We ran r²SCAN on an In atom (neighbours O at 2.07, 2.11, 2.16, 2.16 and 2.21 Å; nearest metal Ga at 2.99 Å; 7.29 Å from the defect) at an O vacancy holding one H (charge 0; as H on metal; the missing O was bonded to 1 In, 1 Ga and 1 Zn; nearest metals Ga at 1.7 Å, Zn at 1.9 Å, Zn at 2.9 Å, In at 3.1 Å and In at 3.6 Å) in amorphous InGaZnO4 of low density (5.24 g/cm³) (remark: a learned potential made the glass; it may ionize in a larger cell) and found that its s-like net spin within the atom's PAW radius is 0.005 electrons, its p-orbital spin population in the atom's PAW sphere is 0.001 electrons and its on-site d spin population (PAW sphere) is 0.000 electrons.